Formula; Case; Functional; Remark; ΔEr averaged over coverage from 0 to this value [eV]
Ge(100)-(2×1):H (one H on each dimer atom) with 0.8 H per nm² replaced by F; reaction H(surface) + 1/2 F2(g) → F(surface) + 1/2 H2(g), simulation cell with a 1.28 nm² cross-section parallel to the surface; rev-vdW-DF2//r2SCAN+rVV10; r2SCAN+rVV10 missed its lab check on metals; -3.09